Calculated properties

Crystal  Symmetry  System  Theory  Remark  Result
Ba10As5ClBr4  R-3m, no. 166  -  PET-OMat-S (machine-learned potential)  without LO-TO splitting  top zone-centre optical mode 161 cm^-1
KInClBr  P4mm, no. 99  with the lattice vectors of TlInClBr  HSE06@PBE  -  computed VBM–CBM gap 3.24 eV